First-principles data

Formula, Space group, System, Theory, Remark, Result, expt.
CH₃CH₂C(a) → CH₃CHC(a) + H(a) on the Al-terminated (001) face of θ-CuAl₂, -, -, harmonic transition-state theory on optB88-vdW//rev-vdW-DF2, the same calculation in rev-vdW-DF2 missed its lab check on barriers; the surface itself rearranges, "log10(kf/s⁻¹) at 200 °C 2.7; log10(kf/s⁻¹) at 300 °C 4.5; log10(kf/s⁻¹) at 400 °C 5.8; log10 of the reverse rate constant in s⁻¹ at 300 °C, per site at unit coverages 8.1", -
"SiMe3(OH) adsorbed on hydroxylated monoclinic ZrO2(-111), with 4.5 bridging OH per nm²", -, "coverage 0.75 per nm², intact", HSE06-D3//r2SCAN+rVV10, "not checked against measurements; at best metastable, as a reacted form is lower in r2SCAN+rVV10; a bond of the surface opens", "energy of adsorption, negative when adsorption is favorable -1.60 eV", -
"Br(ads) on TiSi(210) (Si termination, cell axes b < c < a)", -, -, r2SCAN+rVV10//rev-vdW-DF2, the same calculation in rev-vdW-DF2 missed its lab check, Ead (negative = bound) -3.28 eV; formation energy referenced to gas-phase HBr and H₂ -1.59 eV, -
GaN (gallium(III) nitride), -, "point defect In(Ga), charge 0", DFT (r2SCAN), -, q_Bader(N) averaged over 4 atoms 2.1 Å from the defect center -1.60 e; Bader effective charge of an individual N atom at a distance of 3.2 Å from the defect center -1.62 e; q_Bader(Ga) averaged over 10 atoms 3.2 Å from the defect center 1.62 e; q_Bader(N) averaged over 3 atoms 3.7 Å from the defect center -1.61 e; Bader effective charge of an individual Ga atom at a distance of 5.2 Å from the defect center 1.61 e, -
one manganese atom on an unsupported 1T-phase PtS₂ monolayer with one sulfur vacancy on the upper side, -, -, r2SCAN+rVV10, "not checked against measurements; from below, a trap on the path costs more to leave", "through-layer migration barrier for an atom landing on the upper face, relative to its landing site 1.98 eV; activation energy for passing through the sheet from below, starting from the landing site 1.38 eV", -
"Al:HfO₂ in the antipolar Pbca phase, 6.25 cation% Al, with compensating V_O on 1.56% of O sites", -, "clamped to the polar phase's (001) plane at -3% biaxial strain, in its own lowest orientation, one quasi-random Hf30Al2O63 cell", DFT (LDA), not checked against measurements, calculated band-gap energy (counting any defect levels) 3.64 eV, -
"substrate-free cubic CeO₂ film (Fm-3m fluorite phase, (110) orientation, 8 cation layers)", -, with 2 × (O added as a peroxide) on each face per 42 Å² cell, r2SCAN+rVV10, not checked against measurements; the k-mesh can miss a band edge, ionisation potential averaged over the two faces 5.93 eV; EA (average of both surfaces) 4.61 eV; calculated band-gap energy (counting any surface states) 1.32 eV, -
CoSi (cobalt monosilicide), No. 198, "(201)-oriented surface, outer planes as cut: Si/Si/Si/Si at depths of 0.0/0.3/0.6/0.9 Å", rev-vdW-DF2, not checked against measurements, vacuum work function 4.83 eV, CoSi (P213): work function 4.87 eV (polycrystal)
Σ7 (321)[-111] symmetric tilt grain boundary in CsCl-type RuAl, -, -, DFT (r2SCAN), not checked against measurements; the work of separation may be too high; may not be converged, ideal work of separation 3.83 J/m^2, -
gaseous SnH2(vinyl), -, name: dihydrido(vinyl)tin, PBE0-D3(BJ)//ωB97X-D3(BJ), not checked against measurements, vertical ionization potential 7.74 eV; ionization energy (adiabatic) 7.00 eV; vertical EA 1.20 eV; EA_ad 1.80 eV; vertical electron detachment energy of the anion 2.31 eV, -
"Mg-doped InAs (F-43m, 6.6×10²⁰ cm⁻³, 3.7% of In sites substituted)", -, "periodic array of neutral dopants, at the undoped r2SCAN+rVV10 lattice, no spin-orbit coupling", LAK on r2SCAN geometries, the same calculation in HSE06 missed its lab check, Burstein–Moss shift of the undoped host at the same hole concentration in the rigid-band approximation 0.382 eV; hole optical mass from rigid-band filling of the pure host to the same carrier concentration 0.494 m_e; unscreened plasmon energy of the undoped host at matched hole density in the rigid-band approximation (RBA) 1.35 eV, -
4H-silicon carbide, No. 186, "point defect Li(Si), 4H polytype, quasi-cubic (k) Si site, charge -3", DFT (r2SCAN), -, on-site IFC of Li (softest axis) 6.6 eV/Å²; middle eigenvalue of the on-site force-constant matrix of Li 7.4 eV/Å²; Li self-force constant along the stiffest principal axis 7.4 eV/Å², -